Computed values

r2SCAN meta-GGA gives monoclinic Cu2SiS3 (Cc) a specific heat at 300 K of 0.527 J/(g K).

r2SCAN meta-GGA gives calcium hafnium sulfide (Pnma) a volume of 21.9 Å³ per atom.

r2SCAN + SOC predicts that electrons in orthorhombic barium orthosilicate (Pnma) has a Seebeck coefficient at 600 K (doping 1e+18 per cm³) of -554 μV/K, a Seebeck coefficient at 600 K (doping 1e+19 per cm³) of -357 μV/K, a Seebeck coefficient at 600 K (doping 1e+20 per cm³) of -179 μV/K and a Seebeck coefficient at 600 K (doping 1e+21 per cm³) of -100 μV/K.

HSE06 + SOC gives Na2AgAs (Cmcm) a undoped Seebeck coefficient with scattering by density of states (600 K) of -744 μV/K and a undoped Seebeck coefficient with scattering by density of states (900 K) of -581 μV/K.

r2SCAN+rVV10 gives InSbS (Cm) a volume of 27.8 Å³ per atom.

r2SCAN+U predicts that MnP2O7 (P2_1) has a rms displacement at 298 K (O, a) of 0.093 Å, a rms displacement at 298 K (O, b) of 0.086 Å and a rms displacement at 298 K (O, c) of 0.097 Å.

r2SCAN meta-GGA gives Ta4GaC3 (P63/mmc) a superconducting temperature at other mu star (0.10) of 2.2 K and a superconducting temperature at other mu star (0.16) of 0.62 K.

r2SCAN meta-GGA predicts that CuAuF4 (P-1) (at 300 K) has a lattice thermal conductivity within one 100 nm grain (a) of 0.81 W/(m K), a lattice thermal conductivity within one 100 nm grain (b) of 1.2 W/(m K) and a lattice thermal conductivity within one 100 nm grain (c) of 1.8 W/(m K).

r2SCAN meta-GGA gives mazorite (barium phosphate) (temperature: 600 K) a frequency below which heat is carried (50%) of 47 cm-1 and a frequency below which heat is carried (90%) of 218 cm-1.

r2SCAN meta-GGA gives ThCr2Si2-type TbIr2Si2 a plasma energy (a) of 3.9 eV and a plasma energy (c) of 5.5 eV.

r2SCAN meta-GGA gives cesium uranate (I4/mmm) a strongest infrared line of 385 cm-1, a strongest infrared line's intensity of 3507 km/mol, a total infrared intensity of 6556 km/mol and a highest polar longitudinal frequency of 757 cm-1.

HSE06 + SOC predicts that holes in Ba5SrS6 (C2/m) has a highest power factor over relaxation time (300 K) of 27 ×10¹⁰ W/(m K² s), a highest power factor over relaxation time (600 K) of 54 ×10¹⁰ W/(m K² s) and a highest power factor over relaxation time (900 K) of 68 ×10¹⁰ W/(m K² s).

r2SCAN meta-GGA gives tristrontium magnesium disilicate (C2/c) (temperature: 300 K) a lattice thermal conductivity (a) of 2.1 W/(m K), a lattice thermal conductivity (b) of 1.8 W/(m K) and a lattice thermal conductivity (c) of 2.0 W/(m K).

r2SCAN meta-GGA predicts that YWN3 (Cmcm) (remark: without LO-TO splitting) has a highest zone-center phonon of 967 cm⁻¹.

HSE06 + SOC gives holes in Ba3YScS6 (R-3c) a Seebeck coefficient at 900 K (doping 1e+18 per cm³) of 813 μV/K, a Seebeck coefficient at 900 K (doping 1e+19 per cm³) of 615 μV/K, a Seebeck coefficient at 900 K (doping 1e+20 per cm³) of 417 μV/K and a Seebeck coefficient at 900 K (doping 1e+21 per cm³) of 224 μV/K.

r2SCAN + SOC predicts that Nb3B2 (P4/mbm) (remark: The undoped crystal's own electrons and holes change the coefficient by 10 μV/K or more up to 10²¹ per cm³ at 300 K, up to 10²¹ at 600 K and up to 10²¹ at 900 K, and the second set's often at heavier doping and lower temperature too. Those values hang on the overlap, and on giving electrons and holes the same relaxation time. r2SCAN can close a real gap) has a undoped Seebeck coefficient (a, 300 K) of 2 μV/K, a undoped Seebeck coefficient (a, 600 K) of 5 μV/K, a undoped Seebeck coefficient (a, 900 K) of 8 μV/K, a undoped Seebeck coefficient (c, 300 K) of 9 μV/K, a undoped Seebeck coefficient (c, 600 K) of 13 μV/K and a undoped Seebeck coefficient (c, 900 K) of 14 μV/K.